Calculated properties

formula	space group	functional	average volume per atom [A^3/atom]
PdMnGe2	P21/m, No. 11	r2SCAN	16
PdRh3Fe4	P4/mmm, No. 123	r2SCAN	14